AlBNSb in P-6m2 by LDA → calculated band gap Eg 0.00 eV